Simulation summary

[r²SCAN] CuV (space group Pmma, #51): cell volume per atom = 12.3 Å^3/atom
[MACE-MPA-0 (machine-learned potential)] AlTa2O6 (space group P4_2/mnm, #136): cell volume per atom = 10.9 Å^3/atom